4H-SiC, phosphorus–titanium defect pair (P_Si–Ti_Si), 4H polytype, charge 0, spin 1/2, on the quasi-cubic site of Si and the quasi-cubic site of Si, about C1 symmetry, nucleus: Si with 4 C at 1.85 to 1.91 Å, 3.17 Å from the atom with the most spin / PBEsol on HSE06 geometries (remark: the isotropic part lacks core polarization) / isotropic ²⁹Si hyperfine parameter A_iso -20.4 MHz / ²⁹Si dipolar hyperfine coupling T (A∥ = a_iso + 2T) -1.00 MHz